First-principles data

GGA-PBEsol predicts that CoFe (space group Pm-3m) (in shear on (110) along [001], other stresses relaxed) has a shear modulus (at small strain) of 146 GPa. r²SCAN gives HfN (hafnium nitride) (space group Fm-3m) (pure shear stress on the (110) plane in the [1-10] direction) a shear modulus (at small strain) of 264 GPa.